AuO (C2/c), (001) surface, 7.7 Å film; GGA-PBEsol; calculated E_gap: 0.00 eV
Hf₃Mg₅ (P4/mmm), (110)-oriented surface, 11.0 Å slab; r²SCAN; calculated E_gap: 0.00 eV
AlAg₂Cu₂Ti (Amm2); HSE; calculated E_gap: 0.00 eV
In2Al2P3As (P3m1), (11-20) surface, 8.1 Å film; HSE; calculated E_gap: 2.51 eV